Q: What does DFT-PBEsol give for CuPt-ordered In$_{0.5}$Ga$_{0.5}$Sb?
A: The DOS within ~0.4 eV of E$_{F}$ is 0.045 states/eV per atom.

Task: estimate the vdW-DF-C09 result for the (100) facet of AlCaLaO$_{4}$ in I4mm, No. 107 (5.6 Å film).
Answer: electron affinity χ 1.69 eV